DFT results

When a neutral missing aluminum atom (site 1 of 3) in Al4As8Ga3In in C2, No. 5 (32-atom simulation cell, with respect to the elemental phases) is calculated with DFT-LDA (remark: doubtful: it includes the strain energy of another functional's geometry), the formation energy E_f is 3.75 eV.

When a sheet of TaPtS2Se2 in Cm (4 layers) is calculated with rVV10 (remark: doubtful), the work function Φ is 4.94 eV.

When PdPtSb2 in P-3m1, No. 164 is calculated with GGA-PBEsol, the N(E) within ~0.4 eV of E_F is 0.507 states/eV per atom.

We ran TASK on Al4MoNbPt2 in Pmm2, No. 25 and found that its N(E) within ~0.4 eV of E_F is 0.556 states/eV per atom.

When Co2Mg3ScY in C2/m, No. 12 is calculated with r²SCAN, the E_form is -0.06 eV per atom.

We ran r²SCAN on As substituting for Bi in La3CoBi in I4/mcm (1 in 6) (remark: doubtful: the result may have an error that comes from the set-up or the analysis) and found that its average bond length at the dopant site (12 nearest neighbors) is 3.695 Å.

When a neutral bromine-on-bismuth antisite defect in BaBiBrCa in R-3m, No. 166 (supercell of 32 atoms) is calculated with GGA-PBEsol (remark: doubtful: the moment doesn't fit the electron count, so bands are partly filled on this k-mesh), the calculated largest energy gap near the Fermi level is 1.394 eV and the calculated HOMO-LUMO energy gap ΔE_HL is 0.000 eV.

We ran HSE on the (0 1 0) AlAs3In4Sb2 surface in Cm, No. 8 (thickness t = 4.4 Å) and found that its calculated lowest direct band-gap energy E_dir is 2.010 eV.

We ran PET-OMat-S (machine-learned potential) on the (100) surface of Mn3Fe in I4/mmm (5.2 Å film) and found that its E_surf is 2.77 J m⁻².

We ran optB86b-vdW on CdPb2STe2 in P-3m1, No. 164 (remark: doubtful: it includes the strain energy of another functional's geometry) and found that its E_form is -0.44 eV per atom.

We ran DFT-LDA on neutral interstitial barium in BaK2O9Ta3 in P-3m1, No. 164 (supercell of 30 atoms) and found that its N(E) within ~0.4 eV of E_F is 0.186 states/eV per atom.

We ran vdW-DF on RuV2 in Cmcm, No. 63 and found that its N(E) within ~0.2 eV of E_F is 0.727 states/eV per atom.

We ran r2SCAN+SOC on a bismuth atom occupying a tungsten lattice site (site 3 of 3) in HfN2W3 in P4mm, No. 99 (doped with 8.33% bismuth) and found that its N(E) within ~0.4 eV of E_F is 0.302 states/eV per atom.

When a bromine atom occupying a sulfur lattice site in KNaS in Pnma, No. 62 (site fraction 1/8) is calculated with MACE-MPA-0 (machine-learned potential), the energy of substitution is -0.12 eV.

We ran DFT-LDA on Rh substituting for Ni in TiCoNiCu in F-43m (1 in 8) and found that its N(E) within ~0.4 eV of E_F is 0.591 states/eV per atom.

We ran SevenNet-l3i5 (machine-learned potential) on Lu2O5Zr in Cmcm, No. 63 and found that its E_form is -3.57 eV per atom.

When CsFeMo2O8 in P-3, No. 147 is calculated with optPBE-vdW (remark: not the ground state), the highest spin moment of any atom is 3.988 μ_B.

We ran GGA-PBEsol on the (1 0 0) FeIr2Ni surface in I-4m2, No. 119 (thickness t = 7.3 Å) and found that its calculated band gap is 0.00 eV.

When the (1 0 0) Cr7V surface in I4/mmm, No. 139 (thickness t = 4.0 Å) is calculated with GGA-PBEsol, the N(E) within ~0.2 eV of E_F is 1.295 states/eV per atom.

We ran GGA-PBEsol on a tungsten atom occupying a zirconium lattice site (14-fold site) in IrTe2Zr6 in P31m, No. 157 (site fraction 1/18) and found that its N(E) within ~0.4 eV of E_F is 0.697 states/eV per atom.

When Ti4FePd3 in P4/mmm is calculated with GGA-PBEsol, the lowest zone-centre optic mode frequency (negative when imaginary) is 54.54 cm⁻¹.

We ran DFT-LDA on a neutral indium-on-gallium antisite defect (site 2 of 7) in As8Ga7In in Pm, No. 6 (32-atom simulation cell, with respect to the elemental phases) (remark: doubtful: it includes the strain energy of another functional's geometry) and found that its formation energy E_f is 0.19 eV.

We ran r²SCAN on a neutral missing nickel atom (next to 4 Fe and 8 Ni) in FeGeNi6 in P4/mmm, No. 123 (32-atom simulation cell, with respect to the elemental phases) and found that its formation energy E_f is 1.96 eV.

When Li3Tl2Br5 in C2/m is calculated with r2SCAN+SOC (remark: doubtful: it includes the strain energy of another functional's geometry), the E_form is -1.48 eV per atom.